Within r2SCAN+rVV10, Ba2Ag2NpS5 (space group C2/m) is found to have a √⟨u²⟩ per Cartesian component for Ag at 0 K of 0.048 Å, a √⟨u²⟩ per Cartesian component for Ba at 0 K of 0.040 Å, a √⟨u²⟩ per Cartesian component for Np at 0 K of 0.031 Å and a √⟨u²⟩ per Cartesian component for S at 0 K of 0.053 Å. Sc4Hf3O12 (space group P-1) was studied in r2SCAN, where its convex hull distance ΔE_hull equals 15 meV atom⁻¹, its E_coh per atom equals 7.46 eV/atom, its crystallographic density Dx equals 6.83 g/cm^3 and its formation energy with SOC equals -3.814 eV/atom. BaMn(PO4)2 (space group P-3, No. 147) (at 600 K) was studied in r2SCAN+U, where its phonon frequency below which 50% of the heat is carried for a grain size of 100 nm equals 112 1/cm and its phonon frequency below which 90% of the heat is carried for a grain size of 100 nm equals 442 1/cm. GaCrO3 (space group C2/c, No. 15) (at 300 K) was studied in r2SCAN+U, where its lattice thermal conductivity (κl) along [100] equals 22 W m⁻¹ K⁻¹, its lattice thermal conductivity along the b axis equals 28 W m⁻¹ K⁻¹ and its c-axis lattice thermal conductivity equals 37 W m⁻¹ K⁻¹. Sr4AlNbO8 (space group P21/c) was studied in r2SCAN, where its frequency of the strongest IR mode equals 653 1/cm, its maximum IR mode intensity equals 1463 km/mol, its IR intensity summed over all modes equals 11955 km/mol and its frequency of the highest polar LO mode equals 815 1/cm. Negative charge carriers (e⁻) in ZnIn2SnP4 (space group I-42m, No. 121) was studied in r2SCAN+SOC, where its S at carrier concentration 1e+18 cm⁻³ and T = 300 K equals -196 uV/K, its S at carrier concentration 1e+19 cm⁻³ and T = 300 K equals -66 uV/K and its S at carrier concentration 1e+20 cm⁻³ and T = 300 K equals -53 uV/K. Cs2NaErF6 double perovskite was studied in r2SCAN, where its electronic contribution to the dielectric constant equals 2.23, its phonon contribution to the static permittivity equals 5.17, its optical refractive index equals 1.49, its birefringence Δn equals 0.000, its sub-gap reflectivity R equals 0.039 and its electronic polarizability αe equals 12.6 Å³ per formula unit. The O 1s core level of Sr4Ti3O10 (space group I4/mmm) (reference: IrO2, in space group 136) was studied in r2SCAN, where its binding energy below the valence band edge equals 527.75 eV, its core-electron binding energy shift (ΔCEBE) equals -2.25 eV, its initial-state shift equals -3.46 eV and its final-state contribution to the core-level shift equals 1.22 eV. Within r2SCAN, ZnBeO2 (space group I-42d, No. 122) is found to have a Zn-projected mean phonon frequency of 195 1/cm, a Be-projected mean phonon frequency of 649 1/cm and an O-projected mean phonon frequency of 506 1/cm. Holes in AgGeBO4 (space group I-4, No. 82) was studied in HSE06+SOC, where its S at carrier concentration 1e+18 cm⁻³ and T = 300 K equals 760 uV/K, its S at carrier concentration 1e+19 cm⁻³ and T = 300 K equals 562 uV/K, its S at carrier concentration 1e+20 cm⁻³ and T = 300 K equals 365 uV/K and its S at carrier concentration 1e+21 cm⁻³ and T = 300 K equals 180 uV/K. AgMn2GeTe4 (space group I-42m, No. 121) was studied in r2SCAN+rVV10, where its √⟨u²⟩ per Cartesian component for Ag at 0 K equals 0.055 Å, its √⟨u²⟩ per Cartesian component for Mn at 0 K equals 0.055 Å, its √⟨u²⟩ per Cartesian component for Ge at 0 K equals 0.048 Å and its √⟨u²⟩ per Cartesian component for Te at 0 K equals 0.046 Å. Within r2SCAN+rVV10, CaLa2Te4 (space group P2/m, No. 10) (at 600 K) is found to have a cubic-to-harmonic force ratio in percent at classical thermal displacements of 28, a four-phonon share of heat-carrying phonon scattering in per cent of 13 and a coherence contribution to lattice thermal conductivity in percent of 9. Cs2BeSe2 (space group Cmmm, No. 65) was studied in r2SCAN+rVV10, where its highest lattice vibrational frequency equals 962 1/cm, its highest zone-center longitudinal optical phonon frequency equals 962 1/cm, its phonon band center equals 158 1/cm, its Debye temperature from the mean phonon frequency equals 302 K, its maximum phonon gap width Δω_max equals 621 1/cm and its zero-point energy equals 29.3 meV atom⁻¹. Within r2SCAN, Y5Ge4 (space group Cmce, No. 64) (at 600 K) (remark: metallic, and in good metals electrons carry most of the heat; by r2SCAN, their part is 6.7 W/(m K) at 300 K; the lattice part leaves out scattering by electrons, so may be too high) is found to have a lattice thermal conductivity (κl) along [100] of 1.2 W m⁻¹ K⁻¹, a lattice thermal conductivity along the b axis of 1.2 W m⁻¹ K⁻¹ and a c-axis lattice thermal conductivity of 1.4 W m⁻¹ K⁻¹. Within r2SCAN, SrGeTeO6 (space group P312) (at 600 K) is found to have a κL of 4.9 W m⁻¹ K⁻¹, an isotopically pure lattice thermal conductivity of 4.9 W m⁻¹ K⁻¹, a κph with boundary scattering for 100 nm grains of 3.9 W m⁻¹ K⁻¹, a lattice thermal diffusivity of 1.8 mm²/s, a constant-volume heat capacity of 2.80 MJ/(m³ K) and a heat-capacity-weighted anharmonic linewidth (% of frequency) of 2.4. InSeF (space group C2/m, No. 12) was studied in r2SCAN+SOC, where its carrier concentration n = p in the undoped material at 900 K equals 9.9e+15 cm^-3.